Simulation summary

hexafluoroacetylacetone (enol) adsorbed on bare β-Si3N4(0001), coverage 0.67 per nm², reacted: split into C5HO2F6 (on N and Si) and H (on N), 1 O-H bond opened; ωB97M-V//r2SCAN+rVV10 (remark: not checked against measurements; the surface is metastable, as it has a lower form; other products may be lower); reactive adsorption energy from the gas (negative if exothermic): -8.52 eV